First-principles data

crystal  method  remark  result
tantalum diselenide–ML WSSe (Se side down) interface  r²SCAN+rVV10  -  unrelaxed work of separation W$_{sep}$ 0.303 J/m2; interfacial spacing 3.46 Å; contact work function 5.587 eV; vacuum-level shift ΔE$_{vac}$ upon sheet adsorption 0.357 eV
a-ZrO$_{2}$ with a largely disordered Sc$_{3}$W overlayer  DFT (r2SCAN)  a learned potential made the glass; this method failed its lab check  effective work function (EWF) 3.453 eV
a-Al$_{2}$O$_{3}$ with a crystalline aluminum overlayer  r²SCAN with HSE06 band edges  a learned potential made the glass; doubtful  barrier height Φ$_{Bp}$ 5.024 eV
a-HfSiO$_{4}$ with a largely disordered Y$_{3}$Mo overlayer, with 4.5 O/nm² at the interface  r²SCAN with HSE06 band edges  a learned potential made the glass; doubtful  barrier height Φ$_{Bp}$ 5.039 eV
film of LaOs$_{2}$ on cadmium selenide (0001)  DFT (r2SCAN)  -  interfacial energy -1.48 J/m2
Fd-3m LiZn(100) on P-4m2 InGaSb2(100) [zincblende (110)]  r²SCAN+rVV10  -  smallest cross-interface atomic separation 2.48 Å; interface dipole potential -1.03 eV
In0.5Ga0.5As0.0625Sb0.9375/In0.5625Al0.375Ga0.0625As on GaSb(001)  HSE06+SOC  -  ΔE$_{c}$ (In$_{0.5625}$Al$_{0.375}$Ga$_{0.0625}$As relative to In$_{0.5}$Ga$_{0.5}$As$_{0.0625}$Sb$_{0.9375}$) -0.249 eV; ΔE$_{v}$ (In$_{0.5}$Ga$_{0.5}$As$_{0.0625}$Sb$_{0.9375}$ relative to In$_{0.5625}$Al$_{0.375}$Ga$_{0.0625}$As) 0.738 eV; theoretical band gap E$_{g}$ of In$_{0.5}$Ga$_{0.5}$As$_{0.0625}$Sb$_{0.9375}$ 0.277 eV; theoretical band gap E$_{g}$ of In$_{0.5625}$Al$_{0.375}$Ga$_{0.0625}$As 0.766 eV
gallium antimonide/In$_{0.5625}$Ga$_{0.4375}$As$_{0.25}$Sb$_{0.75}$ on a (001) GaSb substrate  HSE06+SOC  -  ΔE$_{c}$ (In$_{0.5625}$Ga$_{0.4375}$As$_{0.25}$Sb$_{0.75}$ relative to GaSb) -0.389 eV; ΔE$_{v}$ (GaSb relative to In$_{0.5625}$Ga$_{0.4375}$As$_{0.25}$Sb$_{0.75}$) 0.000 eV; theoretical band gap E$_{g}$ of GaSb 0.589 eV; theoretical band gap E$_{g}$ of In$_{0.5625}$Ga$_{0.4375}$As$_{0.25}$Sb$_{0.75}$ 0.200 eV